{"formula": "ordered GaSe₀.₅S₀.₅", "sg": "R3m, #160", "xc": "r²SCAN+rVV10", "calculated E_gap [eV]": 1.66}
{"formula": "Bi2MoO5", "sg": "Pca21", "xc": "r²SCAN+rVV10", "enthalpy of formation [eV per atom]": -1.63}
{"formula": "Ba₄Ag₃Au₁₅", "sg": "R32, #155", "xc": "r²SCAN", "magnetic moment per atom [Bohr magnetons per atom]": 0.00}
{"formula": "LaGaTe3", "sg": "P4/mmm", "xc": "r²SCAN+rVV10", "cell volume per atom [Å³/atom]": 29.8}
{"formula": "Mg4HfN4", "sg": "Pnnm", "xc": "r²SCAN", "mass density [g/cm3]": 4.98, "E_hull (compound itself excluded from the hull) [meV atom⁻¹]": 72, "cohesive energy E_c [eV per atom]": 4.78}
{"formula": "Sc₂Co₂Pd₂CdIn", "sg": "P4mm, #99", "case": "double counting: fixed, bands: pbesol, kelvin: 600", "xc": "PBEsol+DMFT at 600 K with a fixed double counting, paramagnetic", "DMFT gap in the paramagnetic phase [eV]": 0.0, "mass enhancement m*/m from DFT+DMFT": 1.64, "γ_DMFT per f.u. [mJ/(mol K²)]": 24.3, "largest screened local moment along one axis from paramagnetic DMFT [μB]": 0.47, "largest single-axis instantaneous local moment from dynamical mean-field theory [μB]": 1.46}
{"formula": "V₂OTe₂", "sg": "I4/mmm, #139", "xc": "r²SCAN+rVV10", "magnetic moment per atom [Bohr magnetons per atom]": 0.00}
{"formula": "Ti₂In₄Sn", "sg": "P4/mbm, #127", "xc": "r²SCAN", "largest local moment [μB]": 0.78, "net magnetization [T]": 0.00, "magnitude of the spin polarization at the Fermi level [%]": 0.00, "lowest energy among non-FM spin configurations, referenced to FM [meV per magnetic atom]": -24}